Within r2SCAN, trigonal C1 N1 S1 Ti3 (P-3m1) is found to have a V_zz(S) of 3.21 ×10²¹ V/m², an EFG asymmetry parameter η at the S site of 0.00, a magnitude of C_Q(S) of 5.38 MHz and a highest-frequency S NQR line of 2.69 MHz.
orthorhombic B2 La1 Ni5 (Immm) was studied in r2SCAN, where its V_zz(La) equals -15.9 ×10²¹ V/m², its EFG asymmetry parameter η at the La site equals 0.77, its magnitude of C_Q(La) equals 79.0 MHz, its highest-frequency La NQR line equals 15.9 MHz, its V_zz(B) equals 0.32 ×10²¹ V/m² and its EFG asymmetry parameter η at the B site equals 0.27.